{"formula": "Li5SbO4", "sg": "P2_1/m, no. 11", "xc": "r2SCAN meta-GGA", "electron effective mass m_e* at 5° from c [m_e]": 0.77, "electron mass parallel to the b-axis [m_e]": 1.4, "effective mass of electrons at an angle of 5° to the normal of the (100) plane [m_e]": 1.7}
{"formula": "La2CoSnO6", "sg": "C2/m, no. 12", "xc": "r²SCAN+U", "elastic shear modulus [GPa]": 56.3, "Young's modulus [GPa]": 150, "Poisson's ratio ν": 0.33, "density [g/cm3]": 6.99, "bulk modulus of elasticity [GPa]": 147, "Ranganathan–Ostoja-Starzewski anisotropy index": 0.41}
{"formula": "Ba2Pt4ZnGa3", "sg": "P-4m2, no. 115", "xc": "r2SCAN meta-GGA", "Ga 4s orbital occupancy per atom": 1.4, "occupied Ga 4s band center relative to the Fermi level [eV]": -6.55, "Ga 4p orbital occupancy per atom": 2.3, "occupied Ga 4p band center relative to the Fermi level [eV]": -3.30}
{"formula": "Mg4Ag5Ga2", "sg": "P2/m", "xc": "r2SCAN meta-GGA", "formation energy per atom [eV per atom]": -0.1}
{"formula": "Fe4Ge", "sg": "P-1, no. 2", "xc": "r2SCAN meta-GGA", "elastic modulus c24 [GPa]": -27.4, "elastic modulus c25 [GPa]": -26.2, "elastic modulus c26 [GPa]": -26.6, "elastic modulus c34 [GPa]": 25.4, "elastic modulus c35 [GPa]": -16.0, "elastic modulus c36 [GPa]": 17.3}
{"formula": "C13H14AgBF4N2S2", "sg": "P-1", "xc": "r²SCAN+rVV10", "average QTAIM atomic volume of Ag [Å3]": 22.6, "average QTAIM atomic volume of B [Å3]": 1.0, "average QTAIM atomic volume of C [Å3]": 9.6, "average QTAIM atomic volume of N [Å3]": 12.6, "average QTAIM atomic volume of H [Å3]": 5.9, "average QTAIM atomic volume of S [Å3]": 24.5}
{"formula": "Sr2Rh3Cu", "sg": "R-3m, no. 166", "xc": "r2SCAN meta-GGA", "remark": "metallic, and in good metals electrons carry most of the heat", "bulk modulus divided by modulus of rigidity": 2.55, "longitudinal speed of sound [km s⁻¹]": 4.35, "transverse wave speed c_T [km s⁻¹]": 2.21, "average sound speed v_avg [km s⁻¹]": 2.47, "Debye temperature [K]": 277, "glass limit of κ_lat [W/mK]": 0.69}
{"formula": "KTl2OsCl8", "sg": "P2/m, no. 10", "xc": "r²SCAN+rVV10 shifted to the HSE06 gap", "long-wavelength index of refraction": 2.97, "high-frequency dielectric constant": 8.81, "n(589 nm)": 1.93, "zero-frequency electronic birefringence Δn(0)": 1.189, "birefringence at 589 nm": 1.132, "lowest photon energy with direct absorption coefficient α_dir ≥ 1 μm⁻¹ [eV]": 0.81}